{"compound": "Te2GeO6", "space_group": "P21/c", "system": "(010) surface, 10.3 Å film", "method": "DFT-PBEsol", "electron affinity [eV]": 4.34}
{"compound": "In2NP", "space_group": "P3m1", "system": "(11-20) surface, 5.8 Å film", "method": "LAK", "electron affinity [eV]": 4.61}
{"compound": "antifluorite lithium oxide", "system": "(110) surface, slab thickness = 8.2 Å", "method": "PW91", "electron affinity [eV]": 1.52}
{"compound": "N2ScY", "space_group": "P4/mmm", "system": "(110) surface, slab thickness = 11.7 Å", "method": "DFT-PBE", "electron affinity [eV]": 3.14}
{"compound": "GeN4Si2", "space_group": "P2_1/m", "system": "(010) surface, slab thickness = 7.4 Å", "method": "DFT-PBEsol", "electron affinity [eV]": 4.80}
{"compound": "ordered In0.75Ga0.25Se0.75S0.25", "space_group": "Cm", "system": "sheet, 2-layer", "method": "HSEsol", "remark": "doubtful", "electron affinity [eV]": 4.16}
{"compound": "PbS (lead sulfide)", "system": "sheet", "method": "r2SCAN+rVV10", "electron affinity [eV]": 2.53}
{"compound": "Cd2S2SeZn", "space_group": "Imm2", "system": "(010) surface, slab thickness = 12.1 Å", "method": "DFT-PBEsol", "electron affinity [eV]": 4.30}